DFT results

DFT-HSE06 run on Sc4C2Bi [R-3m] finished: mean density of states in a window of roughly ±0.4 eV centred on EF = 0.429 states/eV per atom
DFT-HSE06 run on Sr3PtGa3Ge2 [P31m], neutral Va_Sr, periodic cell with 27 atoms finished: mean density of states in a window of roughly ±0.4 eV centred on EF = 0.293 states/eV per atom
rVV10 run on Mn2CoS6 [C2/m] finished: mean density of states in a window of roughly ±0.4 eV centred on EF = 0.522 states/eV per atom, spin polarization near the Fermi level = 15.88 %, largest local spin magnetic moment μ_spin = 2.727 Bohr magnetons
DFT-r2SCAN run on W3Ti5Si8 [Pmm2], neutral Va_Si (site 2 of 4), periodic cell with 32 atoms finished: mean density of states in a window of roughly ±0.4 eV centred on EF = 0.579 states/eV per atom
DFT-r2SCAN run on BaMgAu [P31m] finished: mean density of states in a window of roughly ±0.4 eV centred on EF = 0.652 states/eV per atom
DFT-PBEsol run on Mo4WAl [C2/m] finished: mean density of states in a window of roughly ±0.4 eV centred on EF = 0.587 states/eV per atom, arithmetic mean of the Voigt and Reuss shear moduli = 115.4 GPa, isotropic Young's modulus in the Voigt–Reuss–Hill (VRH) scheme = 299.6 GPa, max. Γ phonon freq. (computed cell) = 331.0 cm-1, energy of mixing ΔE_mix (reference states: Mo5Al and W5Al, both in space group C2/m) = -23.78 meV atom⁻¹, isotropic Poisson ratio (VRH) = 0.298
r²SCAN+SOC run on Cd4SnS3Te2 [Cm] finished: mean density of states in a window of roughly ±0.4 eV centred on EF = 0.144 states/eV per atom
rev-vdW-DF2 run on alpha-tin monoxide, Sb_Sn, 6.25% Sb doping finished: mean density of states in a window of roughly ±0.4 eV centred on EF = 0.083 states/eV per atom
WC run on B2 TiRu [Pm-3m] finished: mean density of states in a window of roughly ±0.4 eV centred on EF = 0.289 states/eV per atom
DFT-r2SCAN run on TaNb3AsP3 [Cm], N_P (site 5 of 6), 1/12 substitution finished: mean density of states in a window of roughly ±0.4 eV centred on EF = 0.214 states/eV per atom
DFT-r2SCAN run on La8SnSb3Te4 [R-3m] finished: mean density of states in a window of roughly ±0.4 eV centred on EF = 0.410 states/eV per atom
PBEsol+SOC run on Mg2VO4 [Fd-3m], Ta_Mg, 1/8 substitution finished: mean density of states in a window of roughly ±0.4 eV centred on EF = 0.355 states/eV per atom, net μ_spin per cell = 6.992 Bohr magnetons, largest local spin magnetic moment μ_spin = 1.635 Bohr magnetons, maximum absolute m_orb over all atomic sites = 0.080 Bohr magnetons
DFT-r2SCAN run on MnGaGe [I4/mmm], neutral Mn_i, periodic cell with 30 atoms finished: mean density of states in a window of roughly ±0.4 eV centred on EF = 0.440 states/eV per atom, spin polarization near the Fermi level = -7.43 %, net μ_spin per cell = 32.75 Bohr magnetons, largest local spin magnetic moment μ_spin = 3.219 Bohr magnetons
rMS-RPBEl run on CoNiCu3Al5 [P4mm], neutral Cu vacancy (site 1 of 3), 40-atom cell finished: mean density of states in a window of roughly ±0.4 eV centred on EF = 0.231 states/eV per atom, spin polarization near the Fermi level = 8.88 %, net μ_spin per cell = 2.255 Bohr magnetons, largest local spin magnetic moment μ_spin = 0.735 Bohr magnetons
DFT-HSE06 run on SrRu2P2 [I4/mmm], neutral Ru_P, periodic cell with 25 atoms finished: mean density of states in a window of roughly ±0.4 eV centred on EF = 0.434 states/eV per atom
r²SCAN+SOC run on Y2Pt3ZnGa4 [P-4m2], neutral Va_Ga (site 3 of 3), periodic cell with 30 atoms finished: mean density of states in a window of roughly ±0.4 eV centred on EF = 0.475 states/eV per atom
DFT-r2SCAN run on AuAg4Ga [Amm2], Ge_Ga, 1/6 substitution finished: mean density of states in a window of roughly ±0.4 eV centred on EF = 0.265 states/eV per atom
optB88-vdW run on Hf2NbS3Te3 [P3m1], Bi_Nb, 1/4 substitution finished: mean density of states in a window of roughly ±0.4 eV centred on EF = 0.355 states/eV per atom
DFT-r2SCAN run on TaMoSi [P-62m], Re_Mo, 1/9 substitution finished: mean density of states in a window of roughly ±0.4 eV centred on EF = 0.297 states/eV per atom
DFT-r2SCAN run on ZrPd9Sb2 [P4/mmm], neutral Va_Pd (site 1 of 4), periodic cell with 24 atoms finished: mean density of states in a window of roughly ±0.4 eV centred on EF = 0.461 states/eV per atom
DFT (LDA) run on Ba2PtZn2 [C2/m], Au substituting for Pt, 1 in 6 finished: mean density of states in a window of roughly ±0.4 eV centred on EF = 0.625 states/eV per atom
DFT-r2SCAN run on SrPtAl2 [R-3m] finished: mean density of states in a window of roughly ±0.4 eV centred on EF = 0.585 states/eV per atom
r²SCAN+rVV10 run on YSi2 [P6/mmm], Re substituting for Y, 25% Re finished: mean density of states in a window of roughly ±0.4 eV centred on EF = 0.385 states/eV per atom
DFT-HSE06 run on NbVP [P31m] finished: mean density of states in a window of roughly ±0.4 eV centred on EF = 0.446 states/eV per atom
DFT (LDA) run on iridium oxide [Pa-3] finished: mean density of states in a window of roughly ±0.4 eV centred on EF = 0.624 states/eV per atom
DFT-r2SCAN run on LaNi2GeN [C2/c], neutral Va_N, periodic cell with 30 atoms finished: mean density of states in a window of roughly ±0.4 eV centred on EF = 0.576 states/eV per atom
DFT-HSE06 run on delta′-Ti2N [I41/amd], Au substituting for Ti, 1 in 20 finished: mean density of states in a window of roughly ±0.4 eV centred on EF = 0.346 states/eV per atom
MS-PBEl run on Ba2SrRuO6 [R-3] (remark: not the ground state) finished: mean density of states in a window of roughly ±0.4 eV centred on EF = 0.352 states/eV per atom, spin polarization near the Fermi level = 96.14 %, largest local spin magnetic moment μ_spin = 1.352 Bohr magnetons
HISS run on UAl2 [Fd-3m], Sc substituting for U, 1 in 8 (remark: doubtful: the cells may be in different spin or electronic states, so their differences needn't come from the stated change) finished: mean density of states in a window of roughly ±0.4 eV centred on EF = 0.463 states/eV per atom, spin polarization near the Fermi level = 9.82 %, net μ_spin per cell = 19.22 Bohr magnetons, largest local spin magnetic moment μ_spin = 2.664 Bohr magnetons
DFT-PBEsol run on MgY2Ag [Fm-3m] finished: mean density of states in a window of roughly ±0.4 eV centred on EF = 1.058 states/eV per atom
v2-sregTM run on Au4Ga3Sn3 [P3m1], neutral Va_Au (site 1 of 4), periodic cell with 40 atoms finished: mean density of states in a window of roughly ±0.4 eV centred on EF = 0.366 states/eV per atom
BEEF-vdW run on MoSi3C4 [Pmm2], Ga_Si (site 2 of 2), 8.33% Ga doping finished: mean density of states in a window of roughly ±0.4 eV centred on EF = 0.340 states/eV per atom